Calculated properties

| formula | system | theory | remark | result |
|---|---|---|---|---|
| SiHI* → SiH* + I* step on ruthenium/silicon-terminated CsCl-type RuSi(110) | - | rev-vdW-DF2 | not checked against measurements | reaction energy for separately adsorbed reactants and products -0.25 eV |
| strontium-doped tetragonal Hf0.5Zr0.5O2 (space group P42/nmc) with Sr on 3.12% of its cation sites and compensating vacancies on 1.56% of its O sites | fully relaxed, single Zr16Hf15SrO63 SQS | r²SCAN | not checked against measurements; the tetragonal cell is distorted, and is tetragonal only on average | shortest lattice parameter of the pseudocubic cell 5.109 angstrom; second-longest pseudocubic lattice parameter 5.110 angstrom; longest pseudocubic lattice constant 5.214 angstrom |